- O interstitial near SiO₂ on polar-face 4H-SiC, 0.4 Å into the amorphous SiO2 from interface 2, the C face, (000-1), of 4H-SiC against SiO2, bonded to 1 C + 1 Si at charge +1, bonded to 3 Si at charge -2: HISS (remark: one site in one model; shallow levels aren't counted) stable charge across the gap of 4H-SiC 0.00 e